DFT results

Al(acac)Cl* dissociation to AlCl* and acac* on Al/Ni-terminated NiAl(110), acac: acetylacetonate by optB88-vdW//rev-vdW-DF2 (remark: this method puts whole depositions too far uphill) → reaction energy (each species adsorbed separately) 1.08 eV
decomposition of CH3NH2* to CH3* + NH2* on the Si-terminated (10-11) facet of hexagonal-phase MoSi2 by rev-vdW-DF2 (remark: not checked against measurements) → reaction energy (each species adsorbed separately) -1.01 eV